With DFT-r2SCAN, we obtain for hexagonal perovskite barium nickelate (+2% (0001) biaxial strain) a calculated minimum direct band gap of 1.776 eV.
With LDA+SOC, we obtain for LaRu2Al2 (I4/mmm) (on the lattice of LaRu2Ga2) a DOS near EF (about ±0.2 eV) of 0.596 states/eV per atom.